We ran HISS on Pb₃CdS₂Se₂ (R3m) and found that its computed bandgap is 1.2 eV.